First-principles data

| Formula | Space group | System | Functional | Result |
|---|---|---|---|---|
| Ca2SSe | R-3m | -1.5% uniaxial strain along [0001] | DFT-HSE06 | calculated E_g^dir 4.038 eV |
| GaAl2InP2Sb2 | Pm | - | DFT-r2SCAN | calculated E_g^dir 0.502 eV |
| Hg2Cd3S4Se | R3m | +2% biaxial strain in the (0001) plane | DFT-HSE06 | calculated E_g^dir 0.770 eV; strain energy E_s 6.247 meV per atom; average of the two in-plane principal stresses (tension taken as positive) 1.876 GPa |
| MgCd2HgTe4 | Pm | at 4 GPa | DFT-r2SCAN | calculated E_g^dir 1.129 eV |